First-principles data

orthorhombic Sc$_{7}$BN$_{8}$ in Cmmm was studied in DFT-LDA, where its crystal density equals 4.376 g/cm³, its mean distance to the closest neighbouring atom equals 2.122 Å, its unit cell dimension a equals 6.131 Å, its unit-cell edge length b equals 17.70 Å, its c equals 3.059 Å and its average B-site bond length (6 nearest neighbors) equals 2.079 Å. Within GGA-PBEsol, Hf3Nb3CN5 in P2/m is found to have a crystal density of 11.20 g/cm³, a mean distance to the closest neighbouring atom of 2.198 Å, a unit cell dimension a of 5.479 Å, a unit-cell edge length b of 3.148 Å, a c of 7.704 Å and a β angle of the conventional unit cell of 90.76 °.